First-principles data

Task: estimate the HSE06 ΔSCF on r2SCAN+rVV10 geometries result for a C atom (bonded to 2 C and N) of intact adsorbed aniline on SiO2 (amorphous, dried, strained and exposed Si, free OH: 1.4/nm²) (coverage 0.69 × 10¹⁴ cm⁻²) (remark: its lab check passed, but had no case like this; one small patch, and a learned potential made the glass; the surface is metastable, as it has a lower form).
Answer: E_B(C 1s) (adsorbate-free surface E_vac = 0, calibrated to one experimental line) 292.19 eV